BiSbIn2O6 (Pmn21) by HSE12 -> theoretical band gap 3.51 eV
nickel monosilicide (Pmmn), in the unit cell of NiAl by r2SCAN+SOC -> theoretical band gap 0.00 eV; vs expt.: unstrained NiSi (Pnma): band gap 0 eV (metallic, no gap)
intermetallic Ir2Cu (I4/mmm) by r2SCAN+SOC -> theoretical band gap 0.00 eV
intermetallic ZrNi6Al (P4/mmm), +3% equibiaxial strain in (110) by DFT (LDA) -> theoretical band gap 0.00 eV
beta-germanium nitride, +3.6% shear, axes [1-100] and [11-20] by hybrid DFT (HSE06) -> theoretical band gap 3.73 eV
AgGaSeTe (I212121), in the unit cell of AgAlSeTe by r2SCAN+D3(BJ) -> theoretical band gap 0.78 eV
NbCo2Pt (Fm-3m) by HSE03 -> theoretical band gap 0.00 eV
ordered In0.2Al0.2Ga0.6P0.2As0.8 (Cm) by hybrid DFT (HSE06) -> theoretical band gap 1.51 eV
cesium rubidium tin oxide CsRbSn2O3 (R-3m) by GW (G₀W₀@HSE06) -> theoretical band gap 2.46 eV
ordered Sc0.75Al0.25N (C2/m), +1.5% equibiaxial strain in (001) by hybrid DFT (HSE06) -> theoretical band gap 1.29 eV
intermetallic LaPt3Al2 (P6/mmm), +6.75% shear, axes [0001] and [11-20] by HSE12s -> theoretical band gap 0.00 eV
Cs2OsO2F4 (C2/m) by DD-r2SCANH -> theoretical band gap 5.62 eV